compound & space group & case & functional & result & experimental value \\
\hline
NbSeS & #150 & - & rev-vdW-DF2 & density 5.30 g/cm³; energy above competing phases 43 meV/atom; states at Fermi level 0.90 per eV per atom & - \\
IrSn2 & #229 & - & r2SCAN & density 11.63 g/cm³; cohesive energy 4.65 eV/atom; states at Fermi level 0.536 per eV per atom & - \\
WMo2Fe3Ge3 & P3m1 & - & r2SCAN & density 9.68 g/cm³; energy above competing phases 81 meV/atom; cohesive energy 5.00 eV/atom & - \\
eulytite (bismuth orthosilicate) & - & - & r2SCAN & density 6.74 g/cm³; energy above competing phases -24 meV/atom; cohesive energy 5.19 eV/atom & density = 6.8 g/cm³ (single crystal) \\
CsCl-type VRu & - & - & r2SCAN & density 9.38 g/cm³; energy above competing phases 16 meV/atom; cohesive energy 5.80 eV/atom; states at Fermi level 0.97 per eV per atom & - \\
SrNbCN & #129 & - & r2SCAN & density 5.32 g/cm³; energy above competing phases 36 meV/atom; cohesive energy 6.01 eV/atom; states at Fermi level 0.09 per eV per atom & - \\
La2Ir2O7 & #36 & - & r2SCAN & density 8.98 g/cm³; energy above competing phases 114 meV/atom; cohesive energy 5.93 eV/atom; states at Fermi level 0.31 per eV per atom & - \\
GaCl2F & #176 & - & optB86b-vdW & density 2.47 g/cm³; energy above competing phases 63 meV/atom & - \\
MgSiN2 (magnesium silicon nitride) & #26 & - & r2SCAN & density 3.16 g/cm³; energy above competing phases 73 meV/atom; cohesive energy 5.29 eV/atom & MgSiN2 (Pna21): density = 3140 kg/m³ (ceramic, 300 K) \\
W13Re12Ga4 & #217 & treated as non-magnetic & r2SCAN & density 17.92 g/cm³; cohesive energy 6.95 eV/atom; states at Fermi level 0.604 per eV per atom & - \\
TaNb8C3P5SBr & R3m & - & r²SCAN+D4 & density 7.05 g/cm³; energy above competing phases 44 meV/atom; states at Fermi level 0.34 per eV per atom & - \\
LaNiO3 & #14 & - & r2SCAN & density 6.15 g/cm³; energy above competing phases 78 meV/atom; cohesive energy 5.83 eV/atom & LaNiO3 (rhombohedral, R-3c): density = 7.219 g/cm³ \\
KVO2(OH)2 (potassium dihydrogen orthovanadate) & #4 & - & r2SCAN & density 2.39 g/cm³; energy above competing phases 39 meV/atom; cohesive energy 4.64 eV/atom & - \\
LiTa3Os4 & #166 & - & r2SCAN & density 17.83 g/cm³; energy above competing phases 12 meV/atom; cohesive energy 7.63 eV/atom; states at Fermi level 0.08 per eV per atom & - \\
SrAl2S4 (strontium thioaluminate) & #70 & - & r2SCAN & density 2.73 g/cm³; energy above competing phases -91 meV/atom; cohesive energy 4.67 eV/atom & - \\
Sc6Mg6ReAu11Sn12 & #6 & - & r2SCAN & density 8.61 g/cm³; energy above competing phases 79 meV/atom; cohesive energy 3.85 eV/atom; states at Fermi level 0.41 per eV per atom & - \\
AlTi6O3 & #107 & - & r2SCAN & density 4.81 g/cm³; energy above competing phases 86 meV/atom; cohesive energy 5.79 eV/atom; states at Fermi level 0.42 per eV per atom & - \\
CsCuS4 & P212121 & - & r2SCAN & density 3.36 g/cm³; energy above competing phases 1 meV/atom; cohesive energy 3.26 eV/atom & - \\
CaFeHfSb2(PO4)6 & R3 & - & r²SCAN+U & density 3.94 g/cm³; energy above competing phases 19 meV/atom & - \\
In33Bi31O & #6 & - & r²SCAN+rVV10 & density 8.69 g/cm³; energy above competing phases 34 meV/atom; cohesive energy 2.66 eV/atom; states at Fermi level 0.23 per eV per atom & - \\
MnCoPt2 & P2/m & - & r2SCAN & density 14.85 g/cm³; energy above competing phases 41 meV/atom; cohesive energy 5.26 eV/atom; states at Fermi level 0.41 per eV per atom & - \\
KTaN2 & Pna21 & - & r2SCAN & density 5.56 g/cm³; energy above competing phases -244 meV/atom; cohesive energy 5.72 eV/atom & - \\
enargite-type copper(I) tetrathiophosphate & - & - & r²SCAN+rVV10 & density 4.29 g/cm³; energy above competing phases -70 meV/atom; cohesive energy 3.91 eV/atom & - \\
2H-tungsten(IV) selenide & #194 & - & r²SCAN+rVV10 & density 9.15 g/cm³; energy above competing phases -614 meV/atom; cohesive energy 5.21 eV/atom & density = 9 g/cm³ (hexagonal), cohesive energy = 5.13 eV per atom (heats of formation) \\